DFT results

NiCuAl4 (space group P3m1) / r²SCAN / computed band gap E<sub>g</sub>: 0.00 eV
MgBeZn<sub>2</sub>Se<sub>4</sub> (space group I-42m, no. 121) / HSE / computed band gap E<sub>g</sub>: 3.15 eV